Computed values

Ge2NiPd in #31; RPBE; density of electronic states g(E) within roughly 0.2 eV on either side of the Fermi level: 0.305 states/eV per atom
Ag2In3 (0001) surface in #164, d_slab = 11.7 Å; AM05; density of electronic states g(E) within roughly 0.2 eV on either side of the Fermi level: 0.403 states/eV per atom
L1₀-ordered AgAu (110) surface, d_slab = 12.3 Å; PW91; density of electronic states g(E) within roughly 0.2 eV on either side of the Fermi level: 0.297 states/eV per atom
hexagonal close-packed nickel (0001) surface, d_slab = 22.1 Å; GGA-PBEsol; density of electronic states g(E) within roughly 0.2 eV on either side of the Fermi level: 1.976 states/eV per atom; degree of spin polarisation around E_F: -83.26 %; maximum spin magnetic moment on a single atom: 0.751 μB
ordered SnSi1.5Ge0.5C2 (11-20) surface in #160, d_slab = 5.1 Å; r²SCAN; density of electronic states g(E) within roughly 0.2 eV on either side of the Fermi level: 0.280 states/eV per atom
NTiZr (100) surface in #31, d_slab = 4.8 Å; GGA-PBE; density of electronic states g(E) within roughly 0.2 eV on either side of the Fermi level: 1.019 states/eV per atom
SrSi2 in I41/amd; DFT-LDA; density of electronic states g(E) within roughly 0.2 eV on either side of the Fermi level: 0.264 states/eV per atom
barium silicide (11-20) surface in #191, d_slab = 8.2 Å; r2SCAN+SOC (remark: doubtful); density of electronic states g(E) within roughly 0.2 eV on either side of the Fermi level: 0.357 states/eV per atom
Al3Lu in #194; DFT-LDA; density of electronic states g(E) within roughly 0.2 eV on either side of the Fermi level: 0.362 states/eV per atom
Pd2Pt (001) surface in #139, d_slab = 11.9 Å; GGA-PBE; density of electronic states g(E) within roughly 0.2 eV on either side of the Fermi level: 2.048 states/eV per atom
ordered NiGe0.5Si0.5, (100)-cut slab, approximately 9 Å thick; PBE+rVV10L; density of electronic states g(E) within roughly 0.2 eV on either side of the Fermi level: 0.375 states/eV per atom
GeTeTh (100) surface in #139, d_slab = 4.2 Å; r2SCAN+SOC (remark: doubtful); density of electronic states g(E) within roughly 0.2 eV on either side of the Fermi level: 0.735 states/eV per atom